DFT results

Compound, Case, Functional, Remark, Result
bare amorphous InGaZnO4, "reaction Hf(NMe2)3* → Hf(NMe2)2* + NMe2* (further dissociation; following Hf(NMe2)4 → Hf(NMe2)3* + NMe2*; the grafted Hf is bonded to two O of the surface), A = 1.16 nm² per surface cell", RPBE//r²SCAN+rVV10, not checked against measurements; one patch of a glass that a learned potential made; other bonds change too, ΔE‡ (from an intermediate) 1.08 eV; reverse barrier from an intermediate 1.00 eV
reaction Ta(N(CH3)2)(NH2)* → Ta(N(CH3)2)(NH)* + H* on N-terminated ε-TaN(10-11), -, harmonic transition-state theory on optB88-vdW//rev-vdW-DF2, the same calculation in rev-vdW-DF2 missed its lab check on barriers, "log10 of the rate constant of the forward reaction in s⁻¹ at 200 °C 6.0; log10 of the rate constant of the forward reaction in s⁻¹ at 300 °C 7.4; log10 of the rate constant of the forward reaction in s⁻¹ at 400 °C 8.4; log10(k_rev/s⁻¹) at 300 °C, per site at unit coverages -2.1"
third transition state in the aqueous cleavage of the Si-N bond of Si(NH2)2F-NHSiH3 (a cluster model of silicon nitride) by water, "4 further explicit waters, in pure water, associative path; at this point: 2 H transfers", B3LYP-D4/C-PCM, -, Si–N distance to the leaving group 1.725 Å; imag. freq. (abs. value) 739 cm⁻¹
Σ27 (552)[1-10] symmetric tilt grain boundary in CsCl-type IrAl, -, r²SCAN + Landauer transport, this method missed its lab check on pure metals' clean boundaries; a lower structure may exist; may not be converged, specific resistance 13.2 fΩ m²; average reflection probability R 80.3 %; Landauer conductance per unit cross-sectional area 0.06080 ×10¹⁵ S/m²